Computed values

## C15H12S8 (space group P21/c)
r2SCAN+rVV10 results
E(VB) − E(VB−1): 0.08 eV

## K3AuH2 (space group P2_1/m)
r2SCAN+rVV10 results
E(VB) − E(VB−1): 0.00 eV

## LiPr(CO3)2 (space group C2/c)
r2SCAN meta-GGA results
E(VB) − E(VB−1): 0.01 eV

## Pr2GeBrCl (space group P3m1)
r2SCAN+rVV10 results
E(VB) − E(VB−1): 0.00 eV

## BaSrPuO6 (space group P312)
r2SCAN meta-GGA results
E(VB) − E(VB−1): 0.00 eV

## CaTmAgTe3 (space group P2_1/m)
r2SCAN+rVV10 results
E(VB) − E(VB−1): 0.11 eV

## C14H18O3 (space group P1)
r2SCAN+rVV10 results
E(VB) − E(VB−1): 0.07 eV

## RbZn2(BO3)Br2 (space group R32)
r2SCAN meta-GGA results
E(VB) − E(VB−1): 0.22 eV

## Cs2Dy2HfS6 (space group C2/m)
r2SCAN+rVV10 results
E(VB) − E(VB−1): 0.00 eV

## GeOSe (space group Cc)
r2SCAN meta-GGA results
E(VB) − E(VB−1): 0.98 eV

## C6H7ClN2O3 (space group P2_1/c)
r2SCAN+rVV10 results
E(VB) − E(VB−1): 0.00 eV

## BaHf(AsO4)2 (space group P-3)
r2SCAN meta-GGA results
E(VB) − E(VB−1): 0.00 eV

## BaSr3N2H2 (space group Cm)
r2SCAN meta-GGA results
E(VB) − E(VB−1): 0.01 eV

## Na2SbB3O8 (space group P21/c)
r2SCAN meta-GGA results
E(VB) − E(VB−1): 0.00 eV

## Cs3ClF6 (space group Immm)
r2SCAN meta-GGA results
E(VB) − E(VB−1): 0.00 eV

## CsNbOCl4 (space group C2)
r2SCAN+rVV10 results
E(VB) − E(VB−1): 0.04 eV